Calculated properties

At the dielectric-dependent PBE0 level, amorphous BTbO3 on GaAs (remark: a learned potential made the glass; this method failed its lab check; 4f levels left out) shows a calculated Eg (insulator) of 7.157 eV.

According to dielectric-dependent PBE0, the 1L WSe2–a-Si0.7B0.3O1.85 interface (remark: a learned potential made the glass; this method failed its lab check) has a calculated Eg (insulator) of 10.275 eV.

At the dielectric-dependent PBE0 level, the GaN–a-Zr0.7Al0.3O1.35N0.34 interface (remark: a learned potential made the glass) shows a calculated Eg (insulator) of 4.483 eV.

According to dielectric-dependent PBE0, the 4H-SiC–a-Ge0.5Si0.5O1.22N0.52 interface (remark: a learned potential made the glass) has a calculated Eg (insulator) of 5.422 eV.